DFT results

Within rev-vdW-DF2//r2SCAN+rVV10, the reaction [C4H9O3P]H* + MoCl5 → [C4H9O3P]MoCl4* + HCl at a full inhibitor layer of butylphosphonic acid (bound by BuPO3H2 + OH* → PC4H10O3* + H2O; 3.4 per nm²) on amorphous SiO2 with 4.1×10¹⁴ OH/cm² (surface cell area 1.45 nm²) (remark: not checked against measurements; an unconfirmed saddle; one patch of a glass that a learned potential made; the slab has a lower form) is found to have a TS energy relative to separated reactants of 0.13 eV and a barrier height measured from the adsorbed state of 0.76 eV. O atom loss from gaseous PbOCl to form PbCl was studied in B2GP-PLYP-D3(BJ)//ωB97X-D3(BJ) (remark: not checked against measurements), where its BDE(0 K) equals 2.57 eV.